Computed values

Formula, Case, Functional, Remark, Result
H interstitial near the SiO2/Si(001) interface (model 2), "interface 1, 1.3 Å deep in Si, 2 bonded Si neighbours when charged +1, 1 when charged -1", TASK, one site in one model; the same calculation in HSE06 missed its lab check, transition level above valence band of Si (+1/0) 0.36 eV; transition level above valence band of Si (0/-1) 0.65 eV
interstitial C near the interface of HfO2/SiO2 on Si(001) (model 2), "0.1 Å into the amorphous SiO2 from interface 3, the second interface of SiO2 with HfO2, bonded to 2 O + 1 Si at charge +2, bonded to 1 Hf + 1 O + 1 Si at charge -1", TASK, one site in one model; includes a wider rearrangement of the stack; not converged with the cell's size; the same calculation in HSE06 missed its lab check, transition level above valence band of Si (+2/0) 0.13 eV
Si4O5N2 layer on Si(001), "Si dangling bond (backed by three Si, a model of the Pb1 centre) with Al in place of the Si near the interface, depth in Si = 1.1 Å, relative to interface 2", HISS, one site in one model; a metastable level in HSE06; the same calculation in HSE06 missed its lab check, transition level above valence band of Si (+2/+1) 1.05 eV; transition level above valence band of Si (+1/0) 0.09 eV
vacant Si site near the boundary between Si3N4 and a Si(001) substrate, "3.8 Å into the Si from interface 1, at a site bonded to 4 Si", DFT-HSE06, one site in one model; the defect moves or rebonds away from this site; includes a wider rearrangement of the stack; the carrier is trapped on other atoms nearby; not converged with the cell's size; this method missed its lab check, transition level above valence band of Si (+2/0) 0.11 eV; transition level below conduction band of Si (+2/0) 1.02 eV; transition level above valence band of amorphous Si3N4 (+2/0) 1.65 eV; transition level below conduction band of amorphous Si3N4 (+2/0) 2.80 eV
a Si vacancy near the interface of HfO2 on Si(001), "3.1 Å into the Si from interface 1, the upper (001) face of Si against HfO2", DFT-HSE06, one site in one model; includes a wider rearrangement of the stack; the carrier is trapped on other atoms nearby; its rebonding leaves an atom further out short of a bond; this method missed its lab check, transition level above valence band of Si (+2/+1) 0.71 eV